Calculated properties

compound, case, method, remark, isotropic hyperfine parameter a for ⁴⁷Ti [MHz], ⁴⁷Ti anisotropic hyperfine coupling b (A∥ = a + 2b) [MHz]
anatase (TiO₂), "F_O-Al_Ti complex, charge +1, spin 1/2, about C1 symmetry, nucleus: Ti with 6 O at 1.88 to 2.28 Å, 2.28 Å from the atom with the most spin", r2SCAN on HSE06 geometries, "a lower, rearranged state exists; in a test radical the isotropic part was over 25% off the all-electron value", 2.53, -0.08